Calculated properties

Formula; Space group; Case; Method; Remark; Formation energy E_f [eV]
ordered Ga0.5Al0.5As; Pm, No. 6; neutral Ga self-interstitial, 48-atom cell, from the pure elements; r2SCAN+SOC; doubtful: it includes the strain energy of another functional's geometry; 3.40
SrYAgSe3; P21/m, No. 11; neutral antisite Ag on the Sr sublattice, 24-atom cell, from the pure elements; DFT-r2SCAN; -; 5.31
Ba3Mg4Au4; Immm, No. 71; neutral Ba vacancy (14-fold site), 33-atom cell, from the pure elements; PET-MAD-S 1.6 (machine-learned potential); -; 2.85
Ti3S5Te; P3m1, No. 156; neutral O interstitial, 36-atom cell, from the pure elements; MACE-MPA-0 (machine-learned potential); doubtful: it includes the strain energy of another functional's geometry; -0.71
NaSr2LaS4; P2/m, No. 10; neutral Sr vacancy (site 1 of 2), 32-atom cell, from the pure elements; DFT-HSE06; doubtful: it includes the strain energy of another functional's geometry; 7.79
ordered Sn0.125Ge0.3125Si0.5625; P1, No. 1; neutral Sn vacancy (next to 1 Ge and 3 Si), 32-atom cell, from the pure elements; DFT-PBEsol; -; 1.52
Hg3Zn2SeTe4; Imm2, No. 44; neutral Zn vacancy (next to 4 Te), 30-atom cell, from the pure elements; DFT-PBEsol; -; 1.96
TaNbMo5P7; P3m1; neutral Mo vacancy (site 2 of 5), 42-atom cell, from the pure elements; r2SCAN+SOC; -; 2.81
HgSe; -; neutral Hg vacancy in a sheet, 32-atom cell, Hg-rich; PET-OMat-S+D3(BJ) (machine-learned potential); -; 0.83
CaSb2O4; C2/m, No. 12; neutral Li interstitial, 28-atom cell, from the pure elements; r2SCAN+D3(BJ); -; -0.24
HfPdSi; P21/m, No. 11; neutral Si vacancy (next to 6 Hf and 3 Pd), 36-atom cell, from the pure elements; MACE-MPA-0 (machine-learned potential); -; 3.03
NbW2Mo8; C2/m; neutral Nb-on-W antisite, 33-atom cell, from the pure elements; DFT-HSE06; doubtful: it includes the strain energy of another functional's geometry; -0.44
SnGe2SiO8; P2/m; neutral Ge vacancy, 48-atom cell, from the pure elements; DFT-HSE06; doubtful: it includes the strain energy of another functional's geometry; 12.90
Hf2BTe; R-3m, No. 166; neutral Te vacancy, 28-atom cell, from the pure elements; DFT-r2SCAN; -; 2.52
Sc4GaAl3N8; Cm; neutral Ga interstitial, 32-atom cell, from the pure elements; DFT-PBEsol; -; 5.17
MgNbPt2; P4/mmm, No. 123; neutral Nb vacancy, 32-atom cell, from the pure elements; DFT-HSE06; doubtful: it includes the strain energy of another functional's geometry; 3.08
CrAl7; Fm-3m, No. 225; neutral Al vacancy (next to 10 Al and 2 Cr), 32-atom cell, Al-rich; revTPSS; doubtful: it includes the strain energy of another functional's geometry; 1.16
Ti6FeGe2; P-62m, No. 189; neutral Ti vacancy (13-fold site), 27-atom cell, from the pure elements; DFT-PBEsol; -; 2.90
Ir3Ni7; C2/m; neutral Ni vacancy (site 2 of 4), 30-atom cell, Ir-rich; DFT-r2SCAN; -; 1.73
RhPdCu6; P4/mmm; neutral Rh-on-Cu antisite (next to 8 Cu, 2 Pd and 2 Rh), 32-atom cell, from the pure elements; DFT-r2SCAN; -; 0.40
Pd9CuBi2; P4/mmm, No. 123; neutral Bi vacancy, 24-atom cell, from the pure elements; DFT-r2SCAN; -; 2.62
CuHg2GaTe4; I-4, No. 82; neutral Te vacancy, 32-atom cell, from the pure elements; DFT-PBEsol; doubtful; 1.80
Ir3Al4; R-3m, No. 166; neutral Al vacancy (11-fold site), 28-atom cell, Al-rich; DFT-PBEsol; -; 3.83
In5AlAs6; Pm, No. 6; neutral antisite Al on the In sublattice (site 4 of 5), 24-atom cell, from the pure elements; DFT-PBEsol; -; -0.41